Computed values

A 2D slab of InGaS2 in No. 160 (thickness of 2 layers) was studied in r2SCAN+rVV10 (remark: doubtful), where its electron affinity equals 4.83 eV.
Within LDA, a 2D slab of Bi2Te3 in No. 166 (thickness of 2 layers) is found to have an electron affinity of 4.47 eV. As measured, Bi2Te3 (R-3m) has an electron affinity of 5.2 eV.
A 2D slab of AlBN2 was studied in WC, where its electron affinity equals 1.94 eV.
The (010) facet of Cd2HgSeTe2 in No. 44 (9.2 Å thick film) was studied in r2SCAN, where its electron affinity equals 4.22 eV.